DFT results

At the DFT-r2SCAN level, the (100) surface of Ho6ErS8 (Fm-3m) shows a surface energy of 0.7 J/m2. According to r²SCAN+rVV10, the (10-11) facet of hibonite (CaAl$_{12}$O$_{19}$) (remark: perhaps lowered by a distortion) has a surface energy of 2.6 J/m2. At the DFT-r2SCAN level, the (210) facet of orthorhombic BaAu$_{3}$Cd$_{2}$ (Pnma) shows a surface energy of 0.7 J/m2. At the DFT-r2SCAN level, the (103) surface of BaCdBi2 (I4/mmm) shows a surface energy of 0.4 J/m2. At the DFT-r2SCAN level, the (1-10) facet of triclinic Gd$_{2}$Mo$_{4}$O$_{15}$ (P-1) shows a surface energy of 0.4 J/m2. At the r²SCAN+rVV10 level, the (100) facet of triclinic Ag$_{2}$HgGeTeSe$_{3}$ (P1) shows a surface energy of 0.3 J/m2. At the r²SCAN+rVV10 level, the (110) facet of cubic La$_{2}$H$_{3}$O (Pn-3m) shows a surface energy of 0.9 J/m2. According to DFT-r2SCAN, the (100) facet of tetragonal La$_{2}$Pt$_{4}$ZnSi$_{3}$ (P-4m2) has a surface energy of 1.3 J/m2. At the DFT-r2SCAN level, the (01-12) surface of Mg2ScSbO6 (R3) (remark: may be polar) shows a surface energy of 1.8 J/m2. According to r²SCAN+rVV10, the (10-2) facet of monoclinic LaSc$_{3}$Te$_{6}$ (P2$_{1}$/m) (remark: perhaps lowered by a distortion) has a surface energy of 0.6 J/m2. At the DFT-r2SCAN level, the (321) surface of TiW7 (Im-3m) shows a surface energy of 3.7 J/m2. According to r²SCAN+rVV10, the (010) surface of LaHg2Te (Cmcm) has a surface energy of 0.7 J/m2. According to DFT-r2SCAN, the (021) facet of C49-TiSi$_{2}$ has a surface energy of 1.6 J/m2. At the DFT-r2SCAN level, the (01-12) facet of rhombohedral SrBON (R-3c) shows a surface energy of 0.9 J/m2. According to DFT-PBEsol, the (100) facet of orthorhombic Sr$_{2}$Ga (Pnma) has a surface energy of 0.5 J/m2. At the DFT-r2SCAN level, the (001) facet of tetragonal AgIn$_{5}$Te$_{8}$ (P-42m) (remark: may be polar) shows a surface energy of 0.2 J/m2. At the DFT-r2SCAN level, the (10-13) facet of hexagonal Ta$_{2}$V$_{3}$Si (P6$_{3}$/mmc) shows a surface energy of 2.9 J/m2. At the DFT-r2SCAN level, the (10-11) surface of Ti3Co4Cu (R-3m) shows a surface energy of 2.6 J/m2. At the DFT-r2SCAN level, the (110) surface of MgSnN2 (Pna21) shows a surface energy of 1.8 J/m2. At the r²SCAN+rVV10 level, the (10-12) facet of trigonal SnB$_{2}$O$_{3}$F$_{2}$ (P31m) shows a surface energy of 0.7 J/m2. At the DFT-r2SCAN level, the (101) facet of orthorhombic KSr$_{2}$BiO$_{5}$ (Immm) shows a surface energy of 0.7 J/m2. At the DFT-r2SCAN level, the (11-20) facet of rhombohedral Ca$_{3}$MoO$_{6}$ (R-3) shows a surface energy of 0.9 J/m2. At the DFT-r2SCAN level, the (22-1) facet of clinopyroxene MgGeO$_{3}$ shows a surface energy of 1.2 J/m2. According to DFT-r2SCAN, the (001) facet of maleevite (BaSi$_{2}$B$_{2}$O$_{8}$) has a surface energy of 0.9 J/m2. According to DFT-PBEsol, the (201) facet of orthorhombic ZrTi$_{3}$N$_{4}$ (Cmmm) has a surface energy of 1.5 J/m2. At the DFT-r2SCAN level, the (13-3) facet of α-Na$_{2}$PtO$_{3}$ shows a surface energy of 1.1 J/m2. According to r²SCAN+rVV10, the (20-1) facet of monoclinic Cs$_{2}$(O$_{2}$)Br (C2/m) (remark: perhaps lowered by a distortion) has a surface energy of 0.2 J/m2. At the DFT-r2SCAN level, the (100) facet of tetragonal Er$_{2}$Be$_{2}$GeO$_{7}$ (P-42$_{1}$m) shows a surface energy of 1.3 J/m2. At the DFT-r2SCAN level, the (100) facet of antiperovskite Mn$_{3}$NiN (Pm-3m) shows a surface energy of 1.5 J/m2. According to r²SCAN+rVV10, the (30-1) facet of monoclinic Mg$_{2}$Cd$_{2}$TeSe$_{3}$ (C2) has a surface energy of 0.5 J/m2. At the r²SCAN+rVV10 level, the (100) facet of cubic CdIn$_{2}$Se$_{2}$S$_{2}$ (F-43m) (remark: may be polar) shows a surface energy of 0.6 J/m2. At the r²SCAN+rVV10 level, the (0001) facet of rhombohedral Rh$_{3}$Pd$_{2}$ (R-3m) shows a surface energy of 1.8 J/m2.